Computed values

Compound & Space group & Theory & Ag RMS displacement per axis at 298 K [Å] & In RMS displacement per axis at 298 K [Å] & Ge RMS displacement per axis at 298 K [Å] & Se RMS displacement per axis at 298 K [Å] \\
\hline
AgInGeSe4 & I-4, No. 82 & r2SCAN+rVV10 & 0.173 & 0.127 & 0.119 & 0.131 \\